Calculated properties

compound	symmetry	case	theory	remark	result
an O vacancy in amorphous Sn-Zn oxide (Sn:Zn = 2:1)	-	mean over 6 sites with 2 Sn + 1 Zn around the O site, Fermi level at the conduction band minimum, against ½O2	HSE06	a learned potential made the glass; not checked against measurements	defect formation energy, q = +2 2.22 eV
interstitial C near the nitrided SiO2/4H-SiC(11-20) interface	-	0.9 Å into the 4H-SiC from interface 2, bonded to 1 O at charge +2, bonded to 1 N + 3 Si at charge -2, Fermi level at the VBM of 4H-SiC, against graphite	HISS	one site in one model; not checked against measurements	formation energy (q = +1) 3.86 eV; formation energy (q = 0) 5.12 eV; formation energy (q = -1) 8.30 eV
CC(C)O(ads) on Ir(100)	-	-	optB88-vdW//rev-vdW-DF2	the same calculation in rev-vdW-DF2 missed its lab check	formation energy w.r.t. CH4(g) + H2O(g) + H2(g) 4.50 eV
Ru2Al3	I4/mmm	neutral Ru vacancy, rich limits set by the pure elements or spontaneous vacancies, ignoring other compounds	PBEsol on r²SCAN geometries	not checked against measurements	energy of formation at Ru-rich chemical potentials 2.42 eV; energy of formation at Al-rich chemical potentials 0.74 eV